First-principles data

Crystal, Method, Clearing potential [eV], Mean surface stress [N/m], Distance to a phase boundary [eV], Segregation energy [eV]
B in Si(001) under −1% strain exposed to As at Δμ_As = −0.55 eV, r²SCAN, -0.975, 1.85, 0.42, 0.0352